DFT results

Task: estimate the r2SCAN+rVV10 shifted to the HSE06 gap result for BeBrCl (space group No. 46).
Answer: a-axis refractive index at 589 nm 1.78, real part of the refractive index for E ∥ b at 589 nm 1.73 and refractive index at 589 nm for light polarized along c 1.73

Task: estimate the r2SCAN shifted to the HSE06 gap result for Rb3TeO3F3 (space group No. 146).
Answer: ordinary refractive index at 589 nm 1.59 and refractive index at 589 nm for light polarized along c 1.57

Q: What does r2SCAN+U shifted to the HSE06 gap give for Fe2Ti3Sb(PO4)6 (space group No. 1)?
A: The n at 589 nm along the indicatrix axis 56° from the crystallographic c axis is 1.86, the refractive index at 589 nm for light polarized at 54° to b is 1.87 and the n at 589 nm along the indicatrix axis 35° from the crystallographic c axis is 2.12.

Task: estimate the r2SCAN+U+rVV10 shifted to the HSE06 gap result for vanadyl hydroxide (VO(OH)2) (space group No. 15).
Answer: refractive index at 589 nm nearly normal to the bc plane 1.85, n at 589 nm along the indicatrix axis 10° from the crystallographic c axis 1.88 and real part of the refractive index for E ∥ b at 589 nm 2.27
Measurements on VO(OH)2 (C2/c) find a refractive index of 1.9 (duttonite, at 589 nm, mineral optical data).

Task: estimate the r2SCAN+U shifted to the HSE06 gap result for Cs2V2O5 (space group No. 12).
Answer: real part of the refractive index for E ∥ b at 589 nm 1.97, refractive index n at 589 nm for polarisation normal to (100) 1.98 and refractive index at 589 nm for light polarized along c 2.02

Q: What does r2SCAN+rVV10 shifted to the HSE06 gap give for CsNaAgCl3 (space group No. 11)?
A: The n at 589 nm along the indicatrix axis 49° from the crystallographic c axis is 1.71, the RI at 589 nm (vibration direction 28° from a) is 1.73 and the real part of the refractive index for E ∥ b at 589 nm is 1.73.

Task: estimate the r2SCAN+rVV10 shifted to the HSE06 gap result for Rb2MnTiS4 (space group Fddd).
Answer: a-axis refractive index at 589 nm 2.34, real part of the refractive index for E ∥ b at 589 nm 2.11 and refractive index at 589 nm for light polarized along c 2.09

Task: estimate the r2SCAN shifted to the HSE06 gap result for Ho(TeO3)Cl (space group Pnma).
Answer: a-axis refractive index at 589 nm 1.84, real part of the refractive index for E ∥ b at 589 nm 1.89 and refractive index at 589 nm for light polarized along c 1.93

Task: estimate the r2SCAN shifted to the HSE06 gap + SOC result for Tl5SbSe4 (space group C2/m).
Answer: RI at 589 nm (vibration direction 5° from a) 4.24, refractive index n for 589 nm light polarised almost normal to the a–b plane 4.94 and real part of the refractive index for E ∥ b at 589 nm 5.04

Q: What does r2SCAN shifted to the HSE06 gap give for Ba4YRu3O12 (space group Cm)?
A: The real part of the refractive index for E ∥ b at 589 nm is 2.52, the a-axis refractive index at 589 nm is 2.70 and the index of refraction at 589 nm for light polarized perpendicular to the ab-plane is 4.51.

Task: estimate the r2SCAN shifted to the HSE06 gap result for Rb3Ca2F7 (space group No. 139).
Answer: ordinary refractive index at 589 nm 1.43 and refractive index at 589 nm for light polarized along c 1.44

Task: estimate the r2SCAN shifted to the HSE06 gap result for SrLa2O4 (space group Cmcm).
Answer: a-axis refractive index at 589 nm 2.01, real part of the refractive index for E ∥ b at 589 nm 2.00 and refractive index at 589 nm for light polarized along c 1.95

Q: What does r2SCAN+U shifted to the HSE06 gap give for Ca2MnO3 (space group No. 71)?
A: The a-axis refractive index at 589 nm is 1.94, the real part of the refractive index for E ∥ b at 589 nm is 1.95 and the refractive index at 589 nm for light polarized along c is 1.93.

Task: estimate the r2SCAN shifted to the HSE06 gap result for MgTaNbO6 (space group No. 163).
Answer: ordinary refractive index at 589 nm 2.24 and refractive index at 589 nm for light polarized along c 2.01

Q: What does r2SCAN shifted to the HSE06 gap give for bismuth arsenate (BiAsO4) (space group No. 63)?
A: The a-axis refractive index at 589 nm is 2.08, the real part of the refractive index for E ∥ b at 589 nm is 2.09 and the refractive index at 589 nm for light polarized along c is 2.03.
Experiment gives BiAsO4 (β, I41/a) a refractive index of 2.2 (at 589 nm, only one index listed).

Task: estimate the r2SCAN+rVV10 shifted to the HSE06 gap result for Fr2ScBr5 (space group P4/mmm).
Answer: ordinary refractive index at 589 nm 1.82 and refractive index at 589 nm for light polarized along c 1.81